DFT results

With r2SCAN, we obtain for an O atom (bonded to 3 In and 1 Ga; 2.81 Å from the defect) at an O vacancy (charge 0; the missing O was bonded to 3 In and 1 Ga; nearest metals In at 2.1 Å, In at 2.1 Å, Ga at 2.2 Å, In at 2.4 Å and In at 2.6 Å) in amorphous 3:1:1 indium-gallium-zinc oxide (remark: not checked against measurements; a learned potential made the glass; it may ionize in a larger cell; with the core hole its sign may differ) an initial-state O 1s binding-energy shift (relative to its element's mean in the defect-free film) of 0.60 eV and an initial-state O 1s binding-energy shift (relative to the same atom without the defect) of -0.18 eV. With r2SCAN, we obtain for an O atom (bonded to 3 In; 3.51 Å from the defect) at interstitial H (charge -1; as a hydroxyl; nearest metals In at 2.7 Å, In at 2.8 Å, In at 2.8 Å, Ga at 2.9 Å and Zn at 3.3 Å) in amorphous 3:1:2 indium-gallium-zinc oxide (remark: not checked against measurements; a learned potential made the glass; it may ionize in a larger cell; metals trap two of the electrons, and in HSE06 such forms are almost never as stable as charge +1; without the cell's charged background, about 0.2 eV higher per unit of positive charge; with the core hole its sign may differ) an initial-state O 1s binding-energy shift (relative to its element's mean in the defect-free film) of -0.02 eV and an initial-state O 1s binding-energy shift (relative to the same atom without the defect) of -0.27 eV. Calculations on an O atom (neighbours Ga at 1.86 Å (which has 4 O), Zn at 2.03 Å (5 O), Zn at 2.05 Å (4 O), In at 2.21 Å (5 O); 2.35 Å from the defect) at interstitial H (charge -1; as H on metal; nearest metals Zn at 1.7 Å, In at 1.8 Å, Zn at 2.8 Å, In at 2.8 Å and Ga at 2.9 Å) in amorphous InGaZnO4 with r2SCAN (remark: not checked against measurements; a learned potential made the glass; usually not the lowest form at this charge; without the cell's charged background, about 0.2 eV higher per unit of positive charge; with the core hole its sign may differ) yield an initial-state O 1s binding-energy shift (relative to its element's mean in the defect-free film) of 0.29 eV and an initial-state O 1s binding-energy shift (relative to the same atom without the defect) of -0.38 eV. Calculations on an O atom (bonded to 2 In and 2 Ga; 3.50 Å from the defect) at interstitial H (charge -1; as a hydroxyl; nearest metals Ga at 2.5 Å, Ga at 2.6 Å, Ga at 2.6 Å, In at 2.9 Å and In at 2.9 Å) in amorphous 2:3:1 indium-gallium-zinc oxide with r2SCAN (remark: not checked against measurements; a learned potential made the glass; it may ionize in a larger cell; metals trap two of the electrons, and in HSE06 such forms are almost never as stable as charge +1; without the cell's charged background, about 0.2 eV higher per unit of positive charge; with the core hole its sign may differ) yield an initial-state O 1s binding-energy shift (relative to its element's mean in the defect-free film) of 0.56 eV and an initial-state O 1s binding-energy shift (relative to the same atom without the defect) of -0.08 eV. Calculations on an O atom (bonded to 3 In and 1 Zn; 3.10 Å from the defect) at an O vacancy holding one H (charge -1; as H on metal; the missing O was bonded to 3 In; nearest metals Ga at 1.6 Å, In at 2.1 Å, In at 2.1 Å, In at 2.2 Å and In at 3.9 Å) in amorphous 10:1:1 indium-gallium-zinc oxide with r2SCAN (remark: not checked against measurements; a learned potential made the glass; it may ionize in a larger cell; metals trap two of the electrons, and in HSE06 such forms are almost never as stable as charge +1; without the cell's charged background, about 0.2 eV higher per unit of positive charge; with the core hole its sign may differ) yield an initial-state O 1s binding-energy shift (relative to its element's mean in the defect-free film) of -0.22 eV and an initial-state O 1s binding-energy shift (relative to the same atom without the defect) of -0.01 eV. Calculations on an O atom (bonded to 3 In and 1 Ga; 3.92 Å from the defect) at an O vacancy holding one H (charge -1; as H on metal; the missing O was bonded to 3 In and 1 Ga; nearest metals In at 1.6 Å, In at 1.7 Å, In at 2.5 Å, In at 3.3 Å and In at 3.4 Å) in amorphous 4:1:1 indium-gallium-zinc oxide with r2SCAN (remark: not checked against measurements; a learned potential made the glass; it may ionize in a larger cell; metals trap two of the electrons, and in HSE06 such forms are almost never as stable as charge +1; without the cell's charged background, about 0.2 eV higher per unit of positive charge; with the core hole its sign may differ) yield an initial-state O 1s binding-energy shift (relative to its element's mean in the defect-free film) of 0.21 eV and an initial-state O 1s binding-energy shift (relative to the same atom without the defect) of 0.16 eV. Calculations on an O atom (bonded to 4 In; 3.91 Å from the defect) at an O vacancy (charge +2; the missing O was bonded to 3 In; nearest metals In at 2.2 Å, In at 2.2 Å, In at 2.8 Å, In at 3.3 Å and In at 3.6 Å) in a-InZnO (In:Zn = 2:1) with r2SCAN (remark: not checked against measurements; a learned potential made the glass; includes a lasting rearrangement of the glass; without the cell's charged background, about 0.2 eV higher per unit of positive charge; with the core hole its sign may differ) yield an initial-state O 1s binding-energy shift (relative to its element's mean in the defect-free film) of 0.30 eV and an initial-state O 1s binding-energy shift (relative to the same atom without the defect) of -0.19 eV. Calculations on an O atom (bonded to 2 In and 2 Zn; 2.74 Å from the defect) at an O vacancy (charge +2; the missing O was bonded to 2 Ga and 1 Zn; nearest metals Ga at 1.7 Å, Zn at 1.9 Å, Ga at 1.9 Å, Zn at 3.3 Å and In at 3.3 Å) in amorphous 1:1:2 indium-gallium-zinc oxide with r2SCAN (remark: not checked against measurements; a learned potential made the glass; the structure isn't a minimum in HSE06; includes a lasting rearrangement of the glass; without the cell's charged background, about 0.2 eV higher per unit of positive charge; with the core hole its sign may differ) yield an initial-state O 1s binding-energy shift (relative to its element's mean in the defect-free film) of 0.16 eV and an initial-state O 1s binding-energy shift (relative to the same atom without the defect) of 0.34 eV. Calculations on an O atom (neighbours Zn at 1.88 Å (which has 4 O), In at 2.02 Å (5 O), In at 2.12 Å (6 O); 3.77 Å from the defect) at an O vacancy holding one H (charge +1; as H on metal; the missing O was bonded to 1 In, 1 Ga and 2 Zn; nearest metals Zn at 1.9 Å, In at 2.0 Å, Ga at 2.9 Å, Zn at 3.5 Å and Zn at 3.6 Å) in amorphous 5:1:6 indium-gallium-zinc oxide with r2SCAN (remark: not checked against measurements; a learned potential made the glass; includes a lasting rearrangement of the glass; without the cell's charged background, about 0.2 eV higher per unit of positive charge; with the core hole its sign may differ) yield an initial-state O 1s binding-energy shift (relative to its element's mean in the defect-free film) of -0.77 eV and an initial-state O 1s binding-energy shift (relative to the same atom without the defect) of -0.74 eV. Calculations on an O atom (bonded to 3 Ga; 3.34 Å from the defect) at an O vacancy holding two H (charge +2; as one H on metal and a hydroxyl; the missing O was bonded to 1 In and 2 Ga; nearest metals In at 2.0 Å, Ga at 2.2 Å, Ga at 2.2 Å, Ga at 3.2 Å and In at 3.3 Å) in a-InGaO (In:Ga = 1:1) with r2SCAN (remark: not checked against measurements; a learned potential made the glass; the structure isn't a minimum in HSE06; without the cell's charged background, about 0.2 eV higher per unit of positive charge; with the core hole its sign may differ) yield an initial-state O 1s binding-energy shift (relative to its element's mean in the defect-free film) of 0.94 eV and an initial-state O 1s binding-energy shift (relative to the same atom without the defect) of 0.47 eV. Calculations on an O atom (bonded to 2 Ga and 1 Zn; 3.44 Å from the defect) at interstitial H (charge -1; as a hydroxyl; nearest metals Zn at 2.2 Å, Ga at 2.5 Å, Ga at 2.7 Å, In at 2.8 Å and Ga at 3.0 Å) in amorphous 1:3:2 indium-gallium-zinc oxide with r2SCAN (remark: not checked against measurements; a learned potential made the glass; it may ionize in a larger cell; metals trap two of the electrons, and in HSE06 such forms are almost never as stable as charge +1; includes a lasting rearrangement of the glass; without the cell's charged background, about 0.2 eV higher per unit of positive charge; with the core hole its sign may differ) yield an initial-state O 1s binding-energy shift (relative to its element's mean in the defect-free film) of -0.06 eV and an initial-state O 1s binding-energy shift (relative to the same atom without the defect) of 0.08 eV. Calculations on an O atom (bonded to 2 In and 2 Zn; 3.08 Å from the defect) at an O vacancy (charge 0; the missing O was bonded to 2 In and 1 Zn; nearest metals In at 1.7 Å, Zn at 1.7 Å, In at 1.8 Å, Zn at 3.4 Å and Zn at 3.5 Å) in a-InZnO (In:Zn = 1:1) with r2SCAN (remark: not checked against measurements; a learned potential made the glass; with the core hole its sign may differ) yield an initial-state O 1s binding-energy shift (relative to its element's mean in the defect-free film) of -0.13 eV and an initial-state O 1s binding-energy shift (relative to the same atom without the defect) of 0.10 eV. With r2SCAN, we obtain for an O atom (bonded to 3 Ga; 2.88 Å from the defect) at an O vacancy holding one H (charge +1; as H on metal; the missing O was bonded to 3 Ga; nearest metals Ga at 1.8 Å, Ga at 2.0 Å, Ga at 2.3 Å, Ga at 3.1 Å and Ga at 3.2 Å) in amorphous Ga2O3 (remark: not checked against measurements; a learned potential made the glass; without the cell's charged background, about 0.2 eV higher per unit of positive charge; with the core hole its sign may differ) an initial-state O 1s binding-energy shift (relative to its element's mean in the defect-free film) of 0.13 eV and an initial-state O 1s binding-energy shift (relative to the same atom without the defect) of -0.30 eV. Calculations on an O atom (bonded to 1 In and 3 Zn; 3.32 Å from the defect) at an O vacancy (charge +2; the missing O was bonded to 1 In and 3 Zn; nearest metals In at 2.1 Å, Zn at 2.3 Å, Zn at 2.7 Å, Zn at 3.1 Å and Zn at 3.2 Å) in a-InZnO (In:Zn = 1:3) with r2SCAN (remark: not checked against measurements; a learned potential made the glass; without the cell's charged background, about 0.2 eV higher per unit of positive charge; with the core hole its sign may differ) yield an initial-state O 1s binding-energy shift (relative to its element's mean in the defect-free film) of 0.34 eV and an initial-state O 1s binding-energy shift (relative to the same atom without the defect) of 0.16 eV. Calculations on an O atom (bonded to 3 Ga; 2.66 Å from the defect) at an O vacancy holding two H (charge +2; as one H on metal and a hydroxyl; the missing O was bonded to 3 Ga; nearest metals Ga at 1.6 Å, Ga at 2.0 Å, Ga at 2.3 Å, Zn at 3.1 Å and Ga at 3.2 Å) in amorphous Ga-Zn oxide (Ga:Zn = 2:1) with r2SCAN (remark: not checked against measurements; a learned potential made the glass; without the cell's charged background, about 0.2 eV higher per unit of positive charge; with the core hole its sign may differ) yield an initial-state O 1s binding-energy shift (relative to its element's mean in the defect-free film) of 0.40 eV and an initial-state O 1s binding-energy shift (relative to the same atom without the defect) of 0.13 eV. Calculations on an O atom (bonded to 3 In and 1 Zn; 2.69 Å from the defect) at an O vacancy (charge +2; the missing O was bonded to 3 In; nearest metals In at 2.2 Å, In at 2.9 Å, In at 3.0 Å, Zn at 3.1 Å and Ga at 3.6 Å) in amorphous 2:1:2 indium-gallium-zinc oxide with r2SCAN (remark: not checked against measurements; a learned potential made the glass; without the cell's charged background, about 0.2 eV higher per unit of positive charge; with the core hole its sign may differ) yield an initial-state O 1s binding-energy shift (relative to its element's mean in the defect-free film) of 0.36 eV and an initial-state O 1s binding-energy shift (relative to the same atom without the defect) of 0.42 eV. Calculations on an O atom (bonded to 1 In and 2 Ga; 2.69 Å from the defect) at interstitial H (charge -1; as a hydroxyl; nearest metals Ga at 2.4 Å, In at 2.4 Å, Ga at 2.6 Å, Ga at 2.7 Å and Ga at 3.3 Å) in amorphous In-Ga-Zn oxide (In:Ga:Zn = 1:4:1) with r2SCAN (remark: not checked against measurements; a learned potential made the glass; metals trap two of the electrons, and in HSE06 such forms are almost never as stable as charge +1; includes a lasting rearrangement of the glass; without the cell's charged background, about 0.2 eV higher per unit of positive charge; with the core hole its sign may differ) yield an initial-state O 1s binding-energy shift (relative to its element's mean in the defect-free film) of -0.47 eV and an initial-state O 1s binding-energy shift (relative to the same atom without the defect) of -0.75 eV. Calculations on an O atom (bonded to 3 In and 1 Ga; 3.91 Å from the defect) at interstitial H (charge -1; as a hydroxyl; nearest metals In at 2.4 Å, In at 2.6 Å, In at 2.7 Å, In at 2.8 Å and Ga at 3.1 Å) in amorphous In-Ga oxide (In:Ga = 2:1) with r2SCAN (remark: not checked against measurements; a learned potential made the glass; metals trap two of the electrons, and in HSE06 such forms are almost never as stable as charge +1; without the cell's charged background, about 0.2 eV higher per unit of positive charge; with the core hole its sign may differ) yield an initial-state O 1s binding-energy shift (relative to its element's mean in the defect-free film) of 0.85 eV and an initial-state O 1s binding-energy shift (relative to the same atom without the defect) of 0.18 eV. With r2SCAN, we obtain for an O atom (bonded to 4 In; 2.58 Å from the defect) at interstitial H (charge -1; as H on metal; nearest metals In at 1.8 Å, In at 2.2 Å, In at 2.5 Å, In at 3.0 Å and In at 3.1 Å) in a-InGaO (In:Ga = 3:1) (remark: not checked against measurements; a learned potential made the glass; usually not the lowest form at this charge; without the cell's charged background, about 0.2 eV higher per unit of positive charge; with the core hole its sign may differ) an initial-state O 1s binding-energy shift (relative to its element's mean in the defect-free film) of -0.12 eV and an initial-state O 1s binding-energy shift (relative to the same atom without the defect) of -0.04 eV. With r2SCAN, we obtain for an O atom (bonded to 1 In and 2 Ga; 3.27 Å from the defect) at an O vacancy holding one H (charge -1; as H on metal; the missing O was bonded to 3 Ga; nearest metals Ga at 1.6 Å, In at 1.8 Å, Ga at 2.1 Å, Ga at 3.1 Å and Ga at 3.4 Å) in a-InGaO (In:Ga = 1:5) (remark: not checked against measurements; a learned potential made the glass; metals trap two of the electrons, and in HSE06 such forms are almost never as stable as charge +1; without the cell's charged background, about 0.2 eV higher per unit of positive charge; with the core hole its sign may differ) an initial-state O 1s binding-energy shift (relative to its element's mean in the defect-free film) of -0.22 eV and an initial-state O 1s binding-energy shift (relative to the same atom without the defect) of -0.39 eV. With r2SCAN, we obtain for an O atom (bonded to 1 In and 2 Ga; 2.72 Å from the defect) at an O vacancy holding two H (charge +2; as one H on metal and a hydroxyl; the missing O was bonded to 1 In and 2 Ga; nearest metals Ga at 1.8 Å, In at 2.1 Å, Ga at 2.2 Å, In at 3.3 Å and Ga at 3.6 Å) in a-InGaO (In:Ga = 1:2) (remark: not checked against measurements; a learned potential made the glass; the structure isn't a minimum in HSE06; without the cell's charged background, about 0.2 eV higher per unit of positive charge; with the core hole its sign may differ) an initial-state O 1s binding-energy shift (relative to its element's mean in the defect-free film) of -0.48 eV and an initial-state O 1s binding-energy shift (relative to the same atom without the defect) of 0.41 eV. Calculations on an O atom (bonded to 3 Zn; 3.14 Å from the defect) at an O vacancy holding two H (charge 0; as two H on metals; the missing O was bonded to 4 Zn; nearest metals Zn at 1.9 Å, Zn at 2.0 Å, Zn at 2.1 Å, Zn at 2.1 Å and Zn at 3.7 Å) in amorphous 1:1:4 indium-gallium-zinc oxide with r2SCAN (remark: not checked against measurements; a learned potential made the glass; includes a lasting rearrangement of the glass; with the core hole its sign may differ) yield an initial-state O 1s binding-energy shift (relative to its element's mean in the defect-free film) of -0.53 eV and an initial-state O 1s binding-energy shift (relative to the same atom without the defect) of -0.05 eV.